Calculated properties

Within r2SCAN meta-GGA, TaNbCAs [P-6m2, no. 187] is found to have a cell volume per atom of 14.3 A^3/atom.
Cs3In2F9 [P-3m1, no. 164] was studied in r2SCAN meta-GGA, where its cell volume per atom equals 19.7 A^3/atom.